First-principles data

Q: What does AM05 give for platinum monobismuthide in P6_3/mmc (at the lattice parameters of PtSb) (remark: doubtful)?
A: The mean Fermi velocity is 8.876 10⁵ m/s.